Simulation summary

SrMn3(BO3)4 (C2) by r2SCAN+U → volume per atom 10 Å3/atom
MgPdAl2 (Cmcm) by r²SCAN → elastic constant C11 137 GPa, elastic constant C12 66.6 GPa, elastic constant C13 86.0 GPa, elastic constant C22 152 GPa, elastic constant C23 65.9 GPa, elastic constant C33 136 GPa
ordered K0.5Na0.5CeBr4 (P2/m) by r2SCAN+U → electron effective mass along b 15 m_0
KCa(CO3)F (P-6m2) by r²SCAN → m_h (∥ ab) 1.1 m_0
Y6O5F8 (P21/c) by r²SCAN → CBM effective mass 2.40 m_0
Nb2AuGa3 (P63/mmc) by r²SCAN → volume per atom 16 Å3/atom
CsLiPtBr6 (P312) by r2SCAN+rVV10 → Li quadrupolar coupling magnitude 0.022 MHz, highest Li NQR frequency 0.011 MHz, V_zz(Br) 56.8 ×10²¹ V/m², asymmetry parameter of the electric field gradient at Br 0.15, Br quadrupolar coupling magnitude 424 MHz, highest Br NQR frequency 213 MHz
Ta3Nb4Mo2 (C2/m) by r²SCAN → CIELAB lightness L* 79, redness (a*) 1, yellowness (b*) 0.00, CIELAB chroma C* 1
FePd6Cu (P4/mmm) by r2SCAN + spin-orbit coupling → MAE/V -0.35 MJ/m³, E_MAE -0.25 meV per magnetic atom, spin magnetization μ₀M 0.52 T
Nb2Se3 (P3m1) by r2SCAN+rVV10 → unscreened free-carrier plasma energy ħω_p 2.26 eV, minimum unscreened plasma energy over polarizations 0.87 eV, position of the lowest plasmon resonance 21.06 eV, solar absorptance α_s (opaque) 57 %, visible light transmittance of a 10 nm film 36 %, bandwidth of hyperbolic dispersion 0.12 eV
Ti3ZnIn2 (P4/mmm) by r²SCAN → interband contribution to ε_2 at 0.5 eV 38, interband contribution to ε_2 at 0.75 eV 26, interband contribution to ε_2 at 1 eV 32, interband contribution to ε_2 at 1.25 eV 27, interband contribution to ε_2 at 1.5 eV 21, interband contribution to ε_2 at 2 eV 17
LiCa2Rh2 (Immm) by r²SCAN → DOS at E_F 0.36 per eV per atom